Compound	Space group	Case	Functional	Energy relative to the unstrained cell [meV/atom]	Mean in-plane stress, positive in tension [GPa]
W₃MoGe₃Si₅	P4mm, tetragonal	(001) plane strained biaxially by -1.2%	PET-OMAD-S (machine-learned potential)	5.670	-5.542